Simulation summary

Q: What does HSE06 hybrid DFT give for ordered Mg0.5Hg0.5S (#166) (remark: doubtful)?
A: The mean electron effective mass is 0.28 m_e.

Q: What does OFR2 give for PtZr6Sb2 (#189)?
A: The density of states within about 0.4 eV of the Fermi level is 0.711 states/eV per atom.

Q: What does PET-OMat-S (machine-learned potential) give for ZnHg2SeTe2 (#44) (at 6 GPa) (remark: without LO-TO splitting)?
A: The highest zone-center phonon frequency is 210 cm-1.

Q: What does DFT-LDA give for K2H2Se (#15) (on the lattice of K2H2Te)?
A: The computed smallest direct gap is 3.058 eV.